| Crystal | Space group | Case | Theory | Remark | Result |
|---|---|---|---|---|---|
| S segregant at the N-terminated Ir(111)/WC-type TaN(0001) coincidence interface | - | solute coverage 1 atom per 1.02 nm², 16:13 coincidence cell, 13.9° rotation, TaN strained 2.7% and 2.7% | RPBE | not checked against measurements; an idealized interface, with no sites tried inside the TaN | segregation energy from a substitutional site in bulk Ir (negative if bound) (most stable site) -2.28 eV |
| H* on Ir(211) in the presence of 1.6 adsorbed MeCp per nm² | - | surface cell area 1.82 nm² | r2SCAN+rVV10//rev-vdW-DF2 | the same calculation in rev-vdW-DF2 missed its lab check on clean surfaces | formation energy (against H2(g)) -0.91 eV |
| amorphous InGaZnO4 | - | O atom (of a hydroxyl; neighbours Zn at 2.03 Å (which has 4 O), Zn at 2.07 Å (5 O), In at 2.35 Å (6 O); H at 0.970 Å; 0.97 Å from the defect) at interstitial H (charge +1; as a hydroxyl; nearest metals In at 2.5 Å, Zn at 2.5 Å, Zn at 2.5 Å, Ga at 2.8 Å and Zn at 3.1 Å), 1 eV broadening applied, energy calibrant: measured ZnO peak | r2SCAN with half a core hole | such values missed their lab check; a learned potential made the glass | onset of the O K-edge absorption (where the cross-section reaches 0.25 Mb) 533.91 eV; centroid of the O K-edge absorption (over 528 to 548 eV) 539.70 eV; peak energy of the O K-edge absorption (1st of 2 peaks) 536.7 eV; peak energy of the O K-edge absorption (2nd of 2 peaks) 539.9 eV |
| amorphous Ga2O3 | - | Ga atom (bonded to 4 O; 2.40 Å from the defect) at interstitial H (charge -1; as a hydroxyl; nearest metals Ga at 2.4 Å, Ga at 2.4 Å, Ga at 2.9 Å, Ga at 3.3 Å and Ga at 3.4 Å) | LAK on r2SCAN geometries | such values missed their lab check; a learned potential made the glass; metals trap two of the electrons; includes a lasting rearrangement of the glass | quadrupole coupling C_Q of ⁷¹Ga 21.2 MHz |
| Ge(111) with a full top-site H termination (one H per top Ge atom) after adsorbing 3.2 H per nm² | - | removal of one surface atom as GeH3(g), 1.25 nm² surface cell | HSE06//r2SCAN+rVV10 | not checked against measurements; a rebuilt layer, which a real surface needn't reach; an upper bound | removal energy (at the easiest site found, with any ligands taken from the surface) 2.84 eV |
| Al2O3(1-102) (α phase, clean surface) | - | F atom (bonded to Al of the surface; accepting an H bond from O) of reacted HF (split into F (on Al) and H (on O)), adsorbed at a surface density of 0.82 × 10¹⁴ per cm² | r2SCAN ΔSCF on r2SCAN+rVV10 geometries | its lab check passed, but had no case like this; other products may be lower | core-level F 1s binding energy (from the vacuum level of the adsorbate-free surface, calibrated to one measured line) 689.71 eV |
| cubic Y2O3 | - | Ca(Y)-F(O) complex, charge -1, spin 1/2, on the Y site with 6 O at a mean 2.28 Å, about C1 symmetry, nucleus: O with 4 Y at 2.21 to 2.28 Å, 2.25 Å from the atom with the most spin | r2SCAN on HSE06 geometries | the sign means little, as η is near 1 | quadrupole coupling eQVzz/h of ¹⁷O 0.89 MHz |
| HfZrO4 | Pc | Sb(Hf), total spin moment of 1 μB in the 0 charge state and 0 μB in the -1 charge state | DFT (r2SCAN) | one charge is never the lowest (negative U); the host also self-traps holes; such values missed their lab check | emission width at 0 K (hole capture at charge -1) 0.52 eV |
| second transition state for Ta–O bond cleavage in TaO(OH)2-OTaO(OH)2 (Ta2O5 cluster model) by HF in aqueous solution | - | 2 further explicit waters, etchant at 1 mol/L, a path on which the metal first binds the new group; at this point: Ta-O breaks | B3LYP-D4/C-PCM | the vibrations don't confirm a saddle | Ta-O distance (bond to the leaving group) 3.349 Å; magnitude of the imaginary frequency 22 cm-1 |
| melt-quenched Ti3SiN4 film of about 10 Å thickness between two fcc Ir(111) crystals | - | mean of 3 small samples, listed from the bottom up, close-packed rows parallel, the two leads aligned | r2SCAN + Landauer transport | this method missed its lab check on sharp joins of pure metals; a learned potential made the glass; the film has at least partly crystallized | specific resistance 17.8 fΩ m² |
| the reaction MoI4* → MoI3* + I* on Mo(110) precovered with 10.7 NH per nm² | - | 1.12 nm² cell | rev-vdW-DF2 | this method missed its lab check on clean surfaces' barriers; the barrier may be far too high, as the path may not begin at the reactant's lowest pose; the layer rearranges into a higher form than its reference, and a lower one may exist | energy of the transition state relative to the gas-phase reactant -2.43 eV |
| 3C-SiC | F-43m | interstitial Mn, charge +2, 5 unpaired electrons | PBEsol (partly with r2SCAN force constants) + T-matrix | not checked against measurements; the defect's scattering is probably a little low; a charged defect's resonance can depend on the cell's size; leaves out scattering by the defect's spin or reorientation | lowest resonant phonon-scattering frequency (sharp or broad, from the scattering phase shifts) 6.7 THz |
| 4-layer stack of GaSe in AbbA CaaC AccA CbbC stacking | - | atomic planes listed from the bottom, A/B/C for anions and a/b/c for cations | r2SCAN+rVV10 | not checked against measurements | valence band maximum relative to the vacuum above (at 0.07 of the way from Γ to K) -5.510 eV; share of the valence band maximum on layer 1 from the bottom 15 %; share of the valence band maximum on layer 2 from the bottom 35 %; share of the valence band maximum on layer 3 from the bottom 35 %; share of the valence band maximum on layer 4 from the bottom 15 %; conduction band minimum relative to the vacuum above (at Γ) -3.788 eV |
| bixbyite In2O3 | Ia-3 | Co on In's site, charge -1, spin 3/2, on the In site with 6 O at a mean 2.19 Å, about C2 symmetry, nucleus: In with 6 O at 2.15 to 2.21 Å, 3.33 Å from the atom with the most spin, mean of 2 alike | r2SCAN on HSE06 geometries | the isotropic part lacks core polarization | isotropic ¹¹⁵In hyperfine coupling a -12.5 MHz; axial ¹¹⁵In hyperfine coupling b (A∥ = a + 2b) 0.29 MHz |
| Q³ α-cristobalite SiO2(101) surface (4.9 SiOH nm⁻²) | - | band of the Si-O stretch of O bonded to Ge and Si (mixed with the bend of OH bonded to Ge; Ge-O stretch of O bonded to Ge and Si; 2 modes per cell) at the reacting site before the step Ge-O-H* + Hf(NMe2)4 → Ge-O-Hf(NMe2)3* + HNMe2 (earlier: GeCl4 binds at O-H and loses Cl as HCl, then H2O replaces the grafted group's Cl with OH, releasing HCl (three times)), cell area 1.6 nm² | r2SCAN+rVV10 | - | mean length of the stretching bonds 1.601 Å; Cartesian force constant between the bond's two atoms (along the bond) 28.4 eV/Å²; share of the named motion in the band 34 % |
| aqueous cleavage of the Si-Si bond of Si(OH)3-SiH2CH3 (a cluster model of carbon-doped silicon) by water | - | associative mechanism, in pure water, 3 extra water molecules treated explicitly | ωB97M-V/SMD//B3LYP-D4 | this method missed its lab check; the change with temperature is unreliable | Gibbs energy barrier at 80 °C (largest rise from the reactants or any minimum reached first) 132.5 kJ/mol; log10 of the Eyring rate per bond in s⁻¹ (80 °C, in pure water) -6.7; Gibbs energy barrier at 160 °C (largest rise from the reactants or any minimum reached first) 147.3 kJ/mol; log10 of the Eyring rate per bond in s⁻¹ (160 °C, in pure water) -4.8 |